r2SCAN meta-GGA run on Mg2Rh5InB2 (P4/mbm) finished: average interband ε₂ between 800 and 2500 nm = 31